Q: What does r2SCAN give for an O atom (bonded to 2 In, 1 Ga and 1 Zn; 3.71 Å from the defect) at interstitial H (charge +1; as a hydroxyl; nearest metals Ga at 2.3 Å, Zn at 2.5 Å, Zn at 2.5 Å, In at 2.6 Å and Zn at 2.7 Å) in amorphous form of InGaZnO4 (remark: such values missed their lab check; a learned potential made the glass; the sign means little, as η is near 1)?
A: The ¹⁷O NMR quadrupolar coupling parameter C_Q is 2.32 MHz and the quadrupolar asymmetry is 0.91.

Q: What does DD-r2SCAN give for F on O's site next to interstitial H in rhombohedral LaAlO3 (R-3c) (in its lowest form at each charge) (remark: rough, as the host's stress is far from linear; not checked against measurements)?
A: The relaxation volume ΔV_rel of the 0 charge state is 8.5 Å3, the biaxial strain coefficient of the formation energy, (001) plane, tensile strain positive, charge state q = 0 is -219 meV/%, the strain sensitivity of the defect formation energy under [100] uniaxial tensile stress, signed minimum over orientations (q = 0) is -237 meV/% and the strain sensitivity of the defect formation energy under [100] uniaxial tensile stress, signed maximum over orientations (q = 0) is 58 meV/%.